Calculated properties

Crystal	Space group	System	Theory	Result
Li2TlAsSe3S	Cm	-	DFT-HSE06	hole mass (harmonic mean over directions) 0.472 m_e; energy of mixing from Li2TlAsS4 and Li2TlAsSe4 in the I-42m structure 1.714 meV/atom
HfSSe	C2/m	atomically thin sheet, 5-layer stack	mTASK	hole mass (harmonic mean over directions) 0.245 m_e